Computed values

Q: What does transition-state theory on RPBE with PBEsol's prefactor give for a Ru adatom on Pd(111) (remark: the same calculation in r2SCAN+rVV10 missed its lab check on barriers; the slab's magnetism may be an artefact)?
A: The site-to-site jump frequency per path along the easiest direction at 25 °C is 3.4e+10 s⁻¹ and the site-to-site jump frequency per path along the easiest direction at 100 °C is 8e+10 s⁻¹.

Task: estimate the transition-state theory on HSE06-D3(BJ)//r2SCAN+rVV10 result for tetrakis(dimethylamido)hafnium adsorbed on a full inhibitor layer of acetic acid (bound by AcOH + NH2* → C2H3O2* + NH3; 4.3 per nm²), less one molecule per cell, on amorphous Si3N4 with 4.3 NH2 and 4.3 NH per nm² (1.16 nm² cell) (remark: not checked against measurements; one patch of a glass that a learned potential made; the slab has a lower form; with estimated vibrations).
Answer: Arrhenius E_des for intact molecular desorption at 250 °C 1.03 eV, base-10 logarithm of the rate constant for desorption of the intact molecule in s⁻¹ at 150 °C 9.6 and base-10 logarithm of the rate constant for desorption of the intact molecule in s⁻¹ at 250 °C 11.9